formula, space group, functional, remark, B0 [GPa]
NiAgCu2Al6, Cm, PET-OMat-S (machine-learned potential), -, 103
TiNbCN, P-6m2, HSE, -, 252
AuNi5, Cmmm, r²SCAN, doubtful, 194
MoTa2, P4/mmm, r²SCAN, -, 225
Pd3CoFe2, P4/mmm, GGA-PBEsol, -, 200
Zn3BeS4, P-43m, PET-MAD-S 1.6 (machine-learned potential), -, 79
Pd5Pt4Ge4, I4/m, GGA-PBEsol, -, 186
Cd5ZnO6, P31m, GGA-PBEsol, -, 110
ZnCuPdCa, R3m, PET-OMat-S (machine-learned potential), -, 46
Ca2HFCl2, P-4m2, HSE06+D3(BJ), -, 57
Ir2RuY4, R-3m, PET-OMAD-S (machine-learned potential), -, 102
In4AsSb3, I-42m, GGA-PBEsol, -, 46